First-principles data

amorphous Ti0.8Zr0.2O2 on Ge was studied in dielectric-dependent PBE0 (remark: a learned potential made the glass; this method failed its lab check), where its calculated E_g of the dielectric equals 4.780 eV.

Within dielectric-dependent PBE0, amorphous Al0.8Mg0.2O1.4 on GaN (remark: a learned potential made the glass) is found to have a calculated E_g of the dielectric of 6.982 eV.

Within dielectric-dependent PBE0, a film of a-Zr0.7Ti0.3O2 on Ge (remark: a learned potential made the glass; this method failed its lab check) is found to have a calculated E_g of the dielectric of 4.976 eV.

a film of a-Ti0.9Al0.1O1.95 on Si was studied in dielectric-dependent PBE0 (remark: a learned potential made the glass; this method failed its lab check), where its calculated E_g of the dielectric equals 4.754 eV.

Within dielectric-dependent PBE0, a film of a-AlGaO3 on Ge (remark: a learned potential made the glass; this method failed its lab check) is found to have a calculated E_g of the dielectric of 5.827 eV.

a film of a-Nb2Si2O9 on Ge was studied in dielectric-dependent PBE0 (remark: a learned potential made the glass; this method failed its lab check), where its calculated E_g of the dielectric equals 6.696 eV.

a film of a-Zr0.9Si0.1O2 on GaN was studied in dielectric-dependent PBE0 (remark: a learned potential made the glass), where its calculated E_g of the dielectric equals 5.698 eV.

Within dielectric-dependent PBE0, a film of a-Ta0.6Y0.4O2.1 on 1L MoTe2 (remark: a learned potential made the glass; this method failed its lab check) is found to have a calculated E_g of the dielectric of 5.757 eV.

Within dielectric-dependent PBE0, a film of a-Al0.7Nb0.3O1.8 on Ga2AsSb (remark: a learned potential made the glass; this method failed its lab check) is found to have a calculated E_g of the dielectric of 5.993 eV.

Within dielectric-dependent PBE0, a film of a-Al0.7Si0.3N1.1 on 4H-SiC (remark: a learned potential made the glass) is found to have a calculated E_g of the dielectric of 4.214 eV.

Within dielectric-dependent PBE0, a film of a-Ti0.8Hf0.2O1.45N0.36 on GaN (remark: a learned potential made the glass) is found to have a calculated E_g of the dielectric of 3.816 eV.

amorphous SiTiO4 on Si was studied in dielectric-dependent PBE0 (remark: a learned potential made the glass; this method failed its lab check), where its calculated E_g of the dielectric equals 6.579 eV.

Within dielectric-dependent PBE0, a film of a-Al0.7Ga0.3O1.5 on 4H-SiC (remark: a learned potential made the glass) is found to have a calculated E_g of the dielectric of 6.209 eV.

a film of a-AlO1.29N0.14 on GaSb was studied in dielectric-dependent PBE0 (remark: a learned potential made the glass; this method failed its lab check), where its calculated E_g of the dielectric equals 6.480 eV.

a film of a-Sc0.8B0.2O1.5 on GaN was studied in dielectric-dependent PBE0 (remark: a learned potential made the glass), where its calculated E_g of the dielectric equals 6.431 eV.

amorphous Al0.8Dy0.2O1.5 on Ge was studied in dielectric-dependent PBE0 (remark: a learned potential made the glass; this method failed its lab check; 4f levels left out), where its calculated E_g of the dielectric equals 6.823 eV.